Computed values

trigonal Re₂SSe₃ [P3m1] | DFT-LDA (remark: doubtful: it includes the strain energy of another functional's geometry) | ΔEf: -0.22 eV per atom